We ran DD-r2SCAN on an O vacancy neighboring Y incorporated on the Hf sublattice in monoclinic HfO2 (at the O site with 3 Hf neighbors (average distance 2.08 Å), spin moment 1 μB in the 0 charge state and 0 μB in the -1 charge state) (remark: the host also self-traps holes; such values missed their lab check) and found that its luminescence band width at 0 K for capture of a hole by the defect with charge -1 is 0.49 eV.
When La incorporated on the Al sublattice neighboring C incorporated on the Al sublattice in alpha-Al2O3 (charge 0, spin 1/2, about C1 symmetry, nucleus: C with 3 O at 1.34 to 1.42 Å, part of the defect and with the most spin) is calculated with HSE06, the ¹³C isotropic hyperfine parameter a_iso is 677 MHz, the dipolar part of the ¹³C hyperfine interaction, (A∥ − A_iso)/2 is 74.2 MHz, the Voronoi atomic spin population ρ is 0.688 electrons, the l = 0 projected spin population in the atom's PAW sphere is 0.098 electrons and the atomic p spin population ρp (PAW sphere) is 0.374 electrons.
We ran rev-vdW-DF2 on IrF6 on O-precovered Ir(211) (7.3 O/nm²) (slab cell with a surface area of 1.09 nm²) (remark: the layer rearranges into a higher form than its reference, and a lower one may exist) and found that its Bader charge on the adsorbate (net) is -0.97 e, its adsorption-induced work function change is 0.78 eV and its ω_max of the adsorbate (harmonic) is 652 1/cm.
When a C atom (bonded to 3 H and Al; one of 2 alike) of intact adsorbed AlMe2(OiPr) on bare GaAs(110) (coverage 0.74 per nm²) is calculated with r2SCAN ΔSCF on r2SCAN+rVV10 geometries (remark: its lab check passed, but had no case like this), the C 1s BE (vs. E_vac of the adsorbate-free surface, one-point calibration to experiment) is 288.22 eV.
When the etch step (*O)3SiH + H2O(g) → (*O)2SiH(OH) + *OH (H2O breaking the Si-O back bond) on α-cristobalite SiO2(101) surface with 4.9 Si-H groups per nm² (A_cell = 1.63 nm²) is calculated with HSE06-D3(BJ)//r2SCAN+rVV10, the calculated pre-reaction bandgap of the thin slab with surface states is 8.43 eV, the vacuum-referenced highest occupied eigenvalue of the slab prior to the step is -8.94 eV, the E_LUMO (slab, before reaction, vs. vacuum) is -0.51 eV, the calculated Eg of the thin slab at the TS, surface states included is 7.24 eV and the calculated gap between the highest occupied and lowest unoccupied levels of the thin slab with adsorbed products, including surface states is 7.57 eV.
When perovskite SrZrO3 with 2 Sc for Zr and 1 O vacancy in 8 formula units (lowest arrangement found, stress-free, space group Pm, pseudocubic axes a ≤ b ≤ c, single domain at 0 K and fixed strain) is calculated with LDA (remark: not checked against measurements), the secant permittivity along a between ±1 MV/cm is 30.4, the induced polarization P_ind (1 MV/cm, E ∥ a) is 2.60 μC/cm2 and the energy storage density at 1 MV/cm along the a axis is 1.29 J/cm³.
When the reaction TiCl4 → TiCl3* + Cl* (dissociative adsorption) on bare InP(110) facet (in-plane supercell area 1.47 nm²) is calculated with r2SCAN+rVV10, the formed Ti-P bond length in the final state (FS) is 2.34 Å and the formed Cl-In bond length in the final state (FS) is 2.38 Å.
When a free-standing 0.83 nm thick (10-10) film of Al3Ir (P63/mmc) (7 atomic layers, both faces Al-terminated) is calculated with RPBE on rescaled r2SCAN geometries (remark: this method missed its lab check on elements' work functions), the workfunction ϕ is 4.09 eV.
We ran binary-encounter-Bethe (BEB) theory on G0W0 levels//ωB97X-D3(BJ) on gaseous n-C3F7OCF=CF2 (name: perfluoro(propyl vinyl ether)) (remark: not checked against measurements) and found that its electron energy at the peak of the ionisation cross section is 116 eV.
We ran LC-ωPBE-D3(BJ)/SMD//B3LYP-D4 on the aqueous cleavage of the Hf-O bond of Hf(OH)3-OTi(OH)3 (a cluster model of doped or mixed HfO2) by acid hydrolysis with H3O⁺ (3 additional explicit water molecules, 1 M etchant, hydrolysis) (remark: this method missed its lab check; the change with temperature is unreliable; the metal has fewer neighbors than in many solids, so may react far more easily than its film; the metal may hold too few waters; ωB97M-V's barriers on metals are below measured ones; forms with a further bridge, which can be much lower, were left out) and found that its common logarithm of the transition-state theory (TST) rate per bond per second in 1 molar etchant at 80 °C is 2.4 and its common logarithm of the transition-state theory (TST) rate per bond per second in 1 molar etchant at 160 °C is 4.2.
We ran r2SCAN+rVV10 on the reaction OH* + HCOOH → O2CH* + H2O (surface group's replacement) on a-InGaZnO4 surface with an areal OH density of 6.9 × 10¹⁴ cm⁻² (A_cell = 1.16 nm²) (remark: not checked against measurements; one patch of a glass that a learned potential made) and found that its reaction energy after byproduct desorption, relative to the separated reactants is -0.52 eV, its energy of the adsorbed products relative to the separated reactants, prior to desorption is -1.34 eV and its desorption energy E_des of the gaseous product is 0.82 eV.
We ran r2SCAN molecular dynamics on one impact of a neutral 25 eV Ar atom on TiN(111), with a full layer of NH in the places of the next N (incident along the normal, on a line that passes 1.44 Å from H 1.0 Å above the top and 1.54 Å from H 1.0 Å above the top, slab at 0 K) (remark: one trajectory, not a mean) and found that its max. Ar depth relative to the highest host atom (positive below, negative above) is -0.18 Å, its r_min(projectile–H) over the trajectory is 1.84 Å, its r_min(projectile–N) over the trajectory is 1.93 Å, its r_min(projectile–Ti) over the trajectory is 1.74 Å, its maximum E_recoil over all Ti atoms of the slab is 5.09 eV and its maximum E_recoil over all N atoms of the slab is 2.27 eV.
We ran harmonic transition-state theory on optB88-vdW//rev-vdW-DF2 on the reaction MoOCl3* + Al* → MoOCl2* + AlCl* on Mo(110) precovered with 14.3 Al per nm² (slab cell with a surface area of 1.12 nm²) (remark: the same calculation in rev-vdW-DF2 missed its lab check on clean surfaces' barriers; it may split as it lands; may be too fast, as any rise to the separated fragments isn't counted) and found that its log10(kf/s⁻¹) at 200 °C, per site at unit coverages is 6.7, its log10(kf/s⁻¹) at 300 °C, per site at unit coverages is 7.9 and its log10(kf/s⁻¹) at 400 °C, per site at unit coverages is 8.7.
When (Ca, Zr) co-doped layered hexagonal AlN with 8.33% Ca and 8.33% Zr on the cation sites, layers held flat (film constrained in plane to the (0001) net of the wurtzite phase, equibiaxial strain -2%, alloy modeled by one Al40Ca4Zr4N48 SQS) is calculated with HSE06 on r2SCAN+rVV10 geometries (remark: not checked against measurements), the valence band maximum relative to that of the wurtzite film, aligned at the anions is 0.76 eV and the lowest unoccupied eigenvalue with the wurtzite film's set to zero (anion alignment) is 0.22 eV.
When V_O + H near the Al2O3/GaN(0001) interface (4.8 Å inside the a-Al2O3 layer, measured from interface 1 with the Ga-face (0001) of GaN) is calculated with HSE06 (remark: one site in one model; not checked against measurements), the detachment energy of hydrogen as a free atom, with the charge state staying at +1 is 3.66 eV, the detachment energy of hydrogen as a free atom, with the charge state staying at 0 is 1.35 eV and the H binding energy Eb (free-atom reference, positive if bound, EF at the GaN CBM) is 2.03 eV.
When amorphous Si2N2O with 1.7 NH2/nm², 3.4 OH/nm² and 3.4 NH/nm², after uptake of 6.8 HF/nm² (1.18 nm² slab cell) is calculated with r2SCAN+rVV10 (remark: a rebuilt layer, which a real surface needn't reach; one patch of a glass that a learned potential made; the starting surface has a lower form), the avg. Bader partial charge prior to modification, surface N binding 1 added H is -2.40 e, the average Bader charge on surface N atoms with 1 added H, after surface modification is -2.02 e, the mean d(N–Si) of intact back bonds, pre-modification, surface N receiving 1 added H is 1.728 Å and the ⟨d(N–Si)⟩ of the intact back bonds after modification for surface N bonded to 1 of the added H atoms is 1.701 Å.
We ran ωB97X-D3(BJ) on gaseous VCl3(NHtBu) (name: (tert-butylamido)trichlorovanadium) and found that its max. Hirshfeld spin on any one Cl atom is 0.03 and its stockholder spin population of the tert-butylamido ligand is -0.07.
We ran rev-vdW-DF2 on Cl_ad on the Si-terminated Mo3Si(110) slab already carrying 17.7 Mo adatoms per nm² (slab cell with a surface area of 1.35 nm²) and found that its Bader charge on the adsorbate (net) is -0.61 e, its adsorption-induced work function change is 0.16 eV and its ω_max of the adsorbate (harmonic) is 263 1/cm.
When the recoil ejection of WF2 from the surface of clean W(110) + 4.7 F/nm² (kick along the outward normal to the group WF2 as a whole with ligands that it shared with its neighbours, which has 10 W-W and 3 F-W bonds to the surface and whose W lies 1.52 Å below the highest atom, 0.85 nm² cell at 0 K) is calculated with r2SCAN+rVV10 on r2SCAN geometries (remark: the same calculation in r2SCAN missed its lab check on differences between elements' cohesive energies), the ΔE for removal of neutral WF2 to infinity (all atoms frozen) is 13.54 eV.
When the first transition state in the aqueous oxidation of the Ge-Si bond of GeH(SiH3)(OH)-SiH3 (a cluster model of SiGe) by H2O2 with HCl (3 further explicit waters, etchant at 1 mol/L, its parts already together, multistep oxidation; at this point: Si-O forms and 2 H transfers) is calculated with B3LYP-D4/C-PCM, the Ge–Si distance to the leaving group is 2.400 Å and the abs(ν_imag) is 666 1/cm.
When an O atom (bonded to 3 Ga; 3.14 Å from the defect) at an O vacancy holding two H (charge 0; as two H on metals; the missing O was bonded to 3 Ga; nearest metals Ga at 1.6 Å, Ga at 2.1 Å, Ga at 2.4 Å, In at 3.3 Å and Ga at 3.4 Å) in a-In-Ga-O (cation ratio In:Ga = 1:1) is calculated with r²SCAN (remark: not checked against measurements; a learned potential made the glass; includes a lasting rearrangement of the glass; with the core hole its sign may differ), the initial-state O 1s core-level shift (CLS) from the mean O binding energy in the defect-free film is -0.01 eV and the initial-state O 1s core-level binding energy shift relative to the same atom in the defect-free structure is 0.23 eV.
We ran r²SCAN on an α-In2Se3-type monolayer of AlInSeTe2 with Te-Al-Se-In-Te stacking from the bottom (relaxed from a polar start, tetrahedral metal below and octahedral metal above) (remark: not checked against measurements) and found that its in-plane lattice constant is 4.185 Å, its distance between the top and bottom atomic planes is 6.68 Å, its central-anion displacement above the metal mid-height is 0.319 Å, its OOP 2D polarization (positive when pointing up) is -9.8 pC/m and its electrostatic potential jump across the slab, top minus bottom vacuum is -1.107 V.
When Mg on In's site next to a vacancy of In in bixbyite In2O3 (Ia-3) (in its lowest form at each charge) is calculated with HSE06 (remark: the pair may not be bound; its two charges lie on unlike sites or axes; not checked against measurements), the (−/3−) defect level above the top of the valence band is 2.57 eV.
When a slab model of the monoclinic HfO2 (001) surface (P21/c, free-standing, 6 cation layers) (2×1, no adsorbates, 2 In_Hf + 1 V_O / 53 Å², dopants in the outermost cation layer) is calculated with r2SCAN+rVV10 (remark: not checked against measurements), the In incorporation energy per In (bixbyite In2O3 in, monoclinic HfO2 out) is -0.011 eV per In and the doping-induced change in the vacuum level difference (dopant-side surface minus opposite surface) is -0.08 eV.